Calculated properties

- Rb2TeF6 (Fm-3m): PET-OMat-S (machine-learned potential) (remark: without LO-TO splitting) highest phonon wavenumber at q = 0 (without LO–TO splitting) 496 1/cm
- K2NaFe2F7 (Ccce): PBE+U volume per atom 15.3 Å3/atom
- Zn3STe2 (I-4m2): MACE-MPA-0 (machine-learned potential) volume per atom 26.6 Å3/atom
- 2H-barium manganite (P6₃/mmc), +2% biaxial strain in the (10-10) plane: DFT-PBEsol (remark: not the ground state) net spin moment 0.60 μB per atom
- AsNbO₄ (Pnna): DFT-PBE cell parameter a 5.533 angstrom, lattice constant b 11.87 angstrom, unit cell dimension c 5.094 angstrom, crystallographic density D_x 4.604 g/cm^3, average nearest-neighbour interatomic distance 1.840 angstrom
- ordered MoS₀.₅Te₁.₅ (P3m1): MACE-MPA-0 (machine-learned potential) (remark: doubtful: it includes the strain energy of another functional's geometry) E_form -0.38 eV/atom
- WReS₄ (P-6m2), at 2 GPa: DFT (LDA) electronic density of states near the Fermi level (within about 0.2 eV) 0.559 states/eV per atom
- AuCuGe₂ (P-3m1), +1% biaxial strain in the (10-10) plane: vdW-DF-cx electronic density of states near the Fermi level (within about 0.2 eV) 0.357 states/eV per atom, average Fermi velocity 9.957 10⁵ m/s
- AlBAs₂ (P-4m2): PET-OMAD-S (machine-learned potential) G_VRH 51.88 GPa, Hill-averaged Young's modulus 130.8 GPa, C11 165.5 GPa, C12 34.44 GPa, C13 63.17 GPa, C33 168.5 GPa
- KLaSn₂O₆ (P4/mmm), -1.6% biaxial strain in the (100) plane: PBEsol+D3 calculated minimum direct energy gap 2.075 eV
- wurtzite indium(III) nitride: DFT-PBEsol crystallographic density D_x 6.887 g/cm^3, average nearest-neighbour interatomic distance 2.159 angstrom, cell parameter a 3.541 angstrom, unit cell dimension c 5.721 angstrom, ⟨d⟩ from the In site to its 4 NNs 2.161 angstrom; vs experimental value: density 7 g/cm³, a = 3.53, c = 5.69 Å
- titanium monosilicide (Cmmm), +2% biaxial strain in the (001) plane: SCAN volume per atom 14.9 Å3/atom
- Sr₂PbSnO₆ (C2/m), +4.5% biaxial strain in the (001) plane, other dimensions held: optB88-vdW E_strain 41.74 meV atom⁻¹, average in-plane stress (tensile positive) 9.056 GPa
- HfZrTi₂N₂ (P2₁), -1.2% biaxial strain in the (010) plane: DFT-PBE volume per atom 14.0 Å3/atom
- BeZnSeTe (P3m1), +0.75% biaxial strain in the (0001) plane: PBE0@PBE calculated minimum direct energy gap 2.736 eV
- ordered Si₀.₅Sn₀.₅ (Cm), +0.75% uniaxial strain along [010]: SevenNet-0 (machine-learned potential) volume per atom 27.3 Å3/atom
- NbWO4 (Cmmm): revPBE electronic density of states near the Fermi level (within about 0.2 eV) 0.490 states/eV per atom
- Ba₂ZrTiO₆ (Fm-3m), -2% biaxial strain in the (001) plane: DFT-PBEsol wavenumber of the lowest-lying optical phonon at the Brillouin zone centre (negative if imaginary) -44.27 1/cm
- Li₄Nb₃Mn₃Te₂O₁₆ (Cm), +2.4% uniaxial strain along [010], other dimensions held: DFT-PBE (remark: not the ground state) net spin moment 0.50 μB per atom
- Sr2OBr2 (Cmmm): WC E_form -2.62 eV/atom
- ordered Hf₀.₅Zr₀.₅O₂ (P-4m2), -1.2% biaxial strain in the (100) plane: DFT-PBE calculated band gap E_g 4.25 eV
- MgPbBi2 (P4/mmm), -1.2% biaxial strain in the (001) plane: DFT (LDA) (remark: doubtful) E_strain 1.342 meV atom⁻¹
- CdS (P63mc): DFT-PBE (remark: doubtful) average electronic part of the relative permittivity 6.278, n_∞ (orientational average) 2.506; vs experimental value: CdS (wurtzite, P63mc): electronic permittivity 5.2 (averaged), refractive index 2.529
- TlGaZr2O6 (Amm2): DFT-PBE calculated band gap E_g 1.78 eV